Computed values

Sc6Se5S (space group C2/m)
functional: r²SCAN
average Sc Bader charge: 1.57 e
average Se Bader charge: -1.47 e
average S Bader charge: -2.11 e

ScCrNi4 (space group F-43m)
functional: r²SCAN
principal component of the electric field gradient at the scandium site: 0.00 ×10²¹ V/m²
principal component of the electric field gradient at the chromium site: 0.00 ×10²¹ V/m²
principal component of the electric field gradient at the nickel site: -0.45 ×10²¹ V/m²
EFG asymmetry (Ni): 0.00
modulus of the nickel nuclear quadrupole coupling e²Qq/h: 1.77 MHz
highest ν_NQR(Ni): 0.883 MHz

PdPtZn4 (space group C2/m)
functional: r²SCAN
400–700 nm absorption cross section per volume of a sphere in water in the small-particle limit: 23 μm²/μm³
700–1350 nm absorption cross section per volume of a sphere in water in the small-particle limit: 4.3 μm²/μm³

TiAl (space group I41/amd)
functional: r²SCAN
incompressibility: 120 GPa
measured: TiAl (γ, P4/mmm): bulk modulus 111 GPa

LiAgC2 (space group P-6m2)
functional: r2SCAN shifted to the HSE06 gap
long-wavelength refractive index: 2.06
high-frequency dielectric constant: 4.25
RI at 589 nm: 2.18
birefringence Δn at long wavelengths: 0.382
double refraction for 589 nm light: 0.389
direct-transition absorption onset at α = 1 × 10⁴ cm⁻¹: 3.31 eV

YScTe3 (space group P21/m)
functional: HSE06
calculated lowest direct bandgap: 1.04 eV
calculated band gap including spin-orbit coupling: 0.79 eV
calculated spin-orbit-corrected direct band-gap energy: 0.79 eV

hexagonal GaSn₂Zr₆ (space group P6̄2m)
functional: r²SCAN
incompressibility: 113 GPa

tetragonal Bi₃GaHf₂ (space group P4̄m2)
functional: r²SCAN
second-order elastic constant C11: 142 GPa
second-order elastic constant C12: 64.0 GPa
second-order elastic constant C13: 50.6 GPa
second-order elastic constant C33: 164 GPa
second-order elastic constant C44: 45.1 GPa
second-order elastic constant C66: 81.6 GPa